r2SCAN+U run on monoclinic Ca₂CoHfO₆ (P2₁/c) finished: shear elastic modulus = 94.0 GPa, modulus of elasticity = 241 GPa, Poisson's coefficient ν = 0.28, ρ = 6.07 g cm⁻³, bulk modulus = 182 GPa, universal anisotropy index A^U = 0.07
DFT-r2SCAN run on tetragonal Ti₂VAu (P4₂/mmc) finished: shear elastic modulus = 77.1 GPa, modulus of elasticity = 197 GPa, Poisson's coefficient ν = 0.28, ρ = 8.98 g cm⁻³, bulk modulus = 147 GPa, universal anisotropy index A^U = 0.18
DFT-r2SCAN run on cubic VWMoCr (F-43m) finished: shear elastic modulus = 102 GPa, modulus of elasticity = 259 GPa, Poisson's coefficient ν = 0.27, ρ = 11.2 g cm⁻³, bulk modulus = 186 GPa, universal anisotropy index A^U = 0.41
DFT-r2SCAN run on Fe2RuGa (F-43m) finished: shear elastic modulus = 49.4 GPa, modulus of elasticity = 137 GPa, Poisson's coefficient ν = 0.38, ρ = 9.17 g cm⁻³, bulk modulus = 197 GPa, universal anisotropy index A^U = 6.2